ordered AuAlS0.5Se1.5 (C2) | GGA-PBEsol | average volume per atom: 22.4 Å³/atom
V-Pd compound V5Pd (Cmmm), pressure: 1.5 GPa | MACE-MPA-0 (machine-learned potential) | average volume per atom: 13.5 Å³/atom
AlMoOCl4 (C2), fixed MoTlOCl4 cell | r²SCAN+rVV10 | average nearest-neighbour interatomic distance: 2.116 Å | average Al-site bond length (8 nearest neighbors): 2.880 Å
ST12 Ge | r2SCAN meta-GGA | GH: 55.32 GPa | isotropic Young's modulus in the Voigt–Reuss–Hill (VRH) scheme: 130.8 GPa | ΔE vs. the cubic diamond phase: 171.5 meV/atom | isotropic Poisson ratio (VRH): 0.182 | Vickers hardness HV from an empirical formula: 8.353 GPa; vs experimental value: Ge (Fd-3m): shear modulus = 53.82 GPa (298 K, quasi-isotropic), Young's modulus = 133 GPa (polycrystal, 298 K), microindentation hardness = 800 kgf/mm² (single crystal); Ge (diamond, Fd-3m): Poisson's ratio = 0.27 (300 K)
LaCl2Br (R-3m) | PET-MAD-S 1.6+D3(BJ) (machine-learned potential) | lowest zone-centre optic mode frequency (negative when imaginary): 43.25 cm^-1
Mn2Ge (manganese germanide) (P63/mmc), +4.5% shear, axes [0001] and [11-20] | PBEsol+SOC | calculated E_gap: 0.00 eV
Ba-La-Pd compound BaLaPd2 (P4/mmm) | PET-MAD-S 1.6 (machine-learned potential) | lowest zone-centre optic mode frequency (negative when imaginary): 36.95 cm^-1
Mg3Pb4S7 (magnesium lead sulfide) (R-3m), +2.25% uniaxial strain parallel to [0001] | GGA-PBEsol (remark: without LO-TO splitting) | ω_max(Γ): 325 cm^-1
Fe-Ga compound FeGa2 (Fm-3m) | r2SCAN meta-GGA (remark: not the ground state; doubtful) | B0: 128 GPa
KNa2InCl6 (R-3) | GGA-PBEsol (remark: doubtful) | reciprocal of the direction-averaged inverse hole effective mass: 4.627 mₑ
Ta-Nb-Mn compound TaNbMn (Imma) | PBEsol+SOC | calculated E_gap: 0.00 eV
Sr3Al2As3P (C2) | GGA-PBEsol | formation enthalpy: -0.99 eV per atom